First-principles data

r2SCAN+rVV10 with independent particles and HSE06's gap run on KBaAs (F-43m, No. 216), gap: HSE06, wavelength: 589, thickness: 500 finished: spread of the onset of absorption between polarisations = 0.00 eV, absorption coefficient at 589 nm = 1.84 per μm, limiting solar efficiency of a film 500 nm thick = 16.3 %, electronic permittivity by independent particles = 5.85
r2SCAN+rVV10 with independent particles and HSE06's gap run on Ag2Te3 (C2, No. 5), gap: HSE06, wavelength: 2000, thickness: 500 finished: spread of the onset of absorption between polarisations = 0.16 eV, absorption coefficient at 2000 nm = 0.00 per μm, limiting solar efficiency of a film 500 nm thick = 23.4 %, electronic permittivity by independent particles = 17.90